Calculated properties

[GGA-PBEsol] AlZnLa (C2/m), (110) face, 7.9 Å film: work function = 3.2 eV
[BEEF-vdW] Ba3Au, (11-20) film, about 14 Å thick, with Pd for the outermost Au: work function = 2.5 eV
[r²SCAN+SOC] Ge3Te4 (C2/m), (110) face, 11.4 Å film: work function = 4.9 eV
[vdW-DF3-opt2] Ga2Ru3V3 (R3m), (11-20) face, 10.5 Å film: work function = 4.8 eV
[HSE] Co3Ru2, (001)-oriented slab, about 13 Å thick ({110} on the underlying cubic axes), with Pd for the outermost Ru: work function = 4.1 eV
[HSE] NiMg4O5 (C2/m), (100) face, 4.3 Å film (remark: doubtful): work function = 4.2 eV
[GGA-PBEsol] PdCo, (0001)-oriented slab, about 8 Å thick ({111} on the underlying cubic axes): work function = 5.1 eV
[optPBE-vdW] Hf3N (P6_322), (11-20) face, 8.3 Å film: work function = 3.6 eV